Calculated properties

Task: estimate the PET-MAD-S 1.6 (machine-learned potential) result for a neutral Pd monovacancy (V_Pd) (11-fold site) in Pd6GeSi2 (space group P31m, trigonal) (supercell size: 27 atoms, reference: pure elements).
Answer: formation energy E_f 1.44 eV

Task: estimate the DFT-PBEsol result for neutral antisite Ti on the Si sublattice (Ti_Si) (next to 2 Hf, 9 Si and 3 Ti) in ordered Hf0.25Ti0.75Si2 (space group C222, orthorhombic) (supercell size: 36 atoms, reference: pure elements).
Answer: formation energy E_f 1.39 eV

Task: estimate the DFT-HSE06 result for MnNiTi2O6 (space group R3, rhombohedral) (remark: not the ground state).
Answer: calculated band gap 2.77 eV

Task: estimate the rev-vdW-DF2 result for a neutral Ge monovacancy (V_Ge) (site 4 of 5) in Sn6Ge5Si (space group P1, triclinic) (simulation box of 24 atoms).
Answer: density of states N(E) averaged over approximately EF ± 0.4 eV 0.225 states/eV per atom

Task: estimate the DFT-HSE06 result for a (11-20) slab of antimony arsenide (around 10 angstroms thick, outermost antimony swapped out for phosphorus) (remark: doubtful: the step to a band edge, which was taken from another method's bands, may not hold here).
Answer: WF 5.01 eV

Q: What does PBE+D3(BJ) give for a 2D sheet of TiSnS2Se2 (space group Cm, monoclinic) (1-layer slab) (remark: doubtful)?
A: The WF is 5.81 eV.

Task: estimate the PET-OMat-S (machine-learned potential) result for Mo2AlN3 (space group R32).
Answer: B0 297 GPa

Q: What does DFT (LDA) give for neutral interstitial Na (Na_i) in NaLaNi4Si2 (space group P-6m2, hexagonal) (simulation box of 32 atoms)?
A: The density of states N(E) averaged over approximately EF ± 0.4 eV is 0.641 states/eV per atom.

Task: estimate the DFT-PBE result for a 2D sheet of indium(I) chloride.
Answer: E_vac − E_VBM 5.23 eV

Q: What does WC give for ordered Al0.25In0.75P (space group P-43m, cubic)?
A: The mean atomic volume is 24.0 A^3/atom.

Q: What does DFT-PBEsol give for the HfTaSi(010) surface (space group Ima2, orthorhombic) (film thickness 12.6 Å)?
A: The mean distance to the closest neighbouring atom is 2.615 Å, the vertical distance between the film's topmost and bottommost nuclei is 11.23 Å and the min. internuclear distance is 2.447 Å.

Task: estimate the DFT-PBE result for the ordered W0.5Mo0.5Si2(010) surface (space group Cmmm, orthorhombic) (film thickness 3.9 Å).
Answer: WF 4.46 eV

Q: What does PBE+D3(BJ) give for In2CS (space group P3m1)?
A: The calculated gap between the highest occupied and lowest unoccupied levels is 0.000 eV.

Task: estimate the PET-OMat-S (machine-learned potential) result for an As-on-Se substitution (As_Se) (next to 3 Nb) in VNbSe2S2 (space group P3m1, trigonal) (substitution level 1/8) (remark: doubtful: it includes the strain energy of another functional's geometry).
Answer: ΔE_sub 1.13 eV

Task: estimate the r²SCAN+D3(BJ) result for the boron subphosphide(10-11) surface (space group R-3m, rhombohedral) (film thickness 9.5 Å).
Answer: calculated band gap 0.00 eV
In experiments on bulk B6P (R-3m), the band gap is 3.3 eV (300 K, indirect).

Task: estimate the DFT-r2SCAN result for an Al-on-Cd substitution (Al_Cd) in B1 cadmium oxide (substitution level 1/16).
Answer: ΔE_sub -3.55 eV

Q: What does DFT-PBE give for PbSnSSe (space group R3m, rhombohedral)?
A: The mean atomic volume is 27.6 A^3/atom.

Task: estimate the DFT-PBE result for titanium monosilicide (space group Cmmm, orthorhombic).
Answer: unit-cell parameter a 3.635 Å, unit cell dimension b 4.212 Å and cell length c 3.811 Å

Task: estimate the PBEsol+D3 result for a sheet of In2Ga2SeS3.
Answer: electron effective mass m* 0.20 m_0

Task: estimate the MACE-MPA-0 (machine-learned potential) result for the Al2Ti(111) surface (space group Fm-3m, cubic) (film thickness 14.2 Å) (remark: doubtful: the cells may differ in a second way, such as a distortion that only some of them made, so their differences needn't come from the stated change).
Answer: surface formation energy 0.18 J m-2

Task: estimate the DFT-PBE result for the ordered Hf0.5Ti0.5O2(100) surface (space group P-421m, tetragonal) (film thickness 4.8 Å).
Answer: mean distance to the closest neighbouring atom 1.866 Å, vertical distance between the film's topmost and bottommost nuclei 4.299 Å and min. internuclear distance 1.827 Å

Task: estimate the HSE06@PBE result for the (110) surface of Li2SiO3 (space group Cmc21) (9.3 Å film).
Answer: E_vac − E_VBM 7.00 eV

Q: What does CHGNet 0.3.0 (machine-learned potential) give for NiCuO4 (space group Imma, orthorhombic)?
A: The GH is 30.51 GPa, the aggregate Young's modulus Y (VRH) is 78.62 GPa, the Hill-averaged Poisson ratio is 0.288, the longitudinal wave velocity of the polycrystalline aggregate is 4.737 km/s, the polycrystalline shear wave velocity is 2.584 km/s and the elastic Debye temperature θD is 382.6 K.

Task: estimate the r²SCAN+D3(BJ) result for a 2D sheet of BiSbSe2Te (space group R3m, rhombohedral) (layer count 3) (remark: doubtful).
Answer: E_vac − E_VBM 5.39 eV